Computed values

formula & symmetry & method & remark & energy of formation [eV per atom] \\
\hline
Rh$_{4}$Ni$_{2}$In$_{2}$BC & I4/mmm, no. 139 & PET-OMat-S (machine-learned potential) & - & -0.2 \\
Ni$_{3}$Co$_{7}$ & C2/m, no. 12 & DFT-PBEsol & - & 0.0 \\
FeNi6Cu & P4/mmm & DFT-PBEsol & - & 0.0 \\
Pb2Hg2S3Te & Pmmm & TM & - & -0.3 \\
Sc$_{3}$C & R$\bar{3}$c, no. 167 & mBEEF & doubtful: it includes the strain energy of another functional's geometry & -0.3 \\
Ce$_{2}$CoGe & P2$_{1}$/m, no. 11 & DFT-PBEsol & - & -0.4 \\
Ag$_{2}$Al & C2/c, no. 15 & DFT-PBEsol & - & -0.1 \\
YGaH6 & Fm-3m & RPA@r²SCAN & - & 0.0 \\
InBNSb & P3m1 & r²SCAN+rVV10 & - & 0.2 \\
Ti$_{6}$Ga$_{2}$C & P4/mmm, no. 123 & PET-OMat-S (machine-learned potential) & - & -0.5 \\
CoSbTe & Pmn2$_{1}$, no. 31 & OFR2 & doubtful: it includes the strain energy of another functional's geometry & -0.3 \\
dizirconium carbide (Zr$_{2}$C) & P$\bar{3}$m1, no. 164 & DFT-r2SCAN & - & -0.7 \\